Computed values

| compound | space group | case | functional | result |
|---|---|---|---|---|
| SrGaP | Pnma | - | r²SCAN+rVV10 | theoretical band gap 0.00 eV |
| Ag2TeI6 | P-31m | sheet, 1 layer | HSE06+D3 | mean distance to the nearest neighbour 2.968 Å; height between the outermost atoms 3.454 Å; lattice constant a 7.443 Å |